CsB2C6 [Amm2] (+1.6% uniaxial strain along [010]) was studied in GGA-PBE (remark: doubtful: the k-mesh, or the interpolation on it, may be too coarse), where its DOS near EF (about ±0.2 eV) equals 0.234 states/eV per atom. cubic ordered Sc₀.₂₅Al₀.₇₅N [P4̄3m] was studied in revPBE, where its average volume per atom equals 11.8 Å^3/atom. Within GGA-PBE, La4LuSc3O12 [P-1] (+1.5% shear strain between [010] and [100]) is found to have a computed minimum vertical band gap of 3.810 eV. Within GGA-PBEsol, tetragonal CoCuYBaO₅ [P4mm] is found to have a maximum site-projected spin moment of 0.172 Bohr magnetons. rhombohedral Ge₇SeTe₆ [R3] (-3.6% equibiaxial strain in (0001)) was studied in r²SCAN, where its strain component in the direction normal to (0001) equals 6.795 %. tetragonal CuNi₄Co₃ [P4mm] (-1% strain applied along the [100] axis) was studied in GGA-PBE, where its DOS near EF (about ±0.2 eV) equals 1.218 states/eV per atom, its spin polarisation of the electronic states near the Fermi level equals -72.58 %, its maximum site-projected spin moment equals 1.733 Bohr magnetons, its elastic strain energy equals 0.856 meV atom⁻¹ and its uniaxial stress (tension positive) equals -2.618 GPa. trigonal ordered KGeP₀.₅Sb₀.₅ [P3m1] was studied in PET-MAD-S 1.6 (machine-learned potential), where its average volume per atom equals 28.6 Å^3/atom. monoclinic CSi₃O₈ [C2/m] was studied in GGA-PBE, where its electron effective mass equals 2.01 m_e.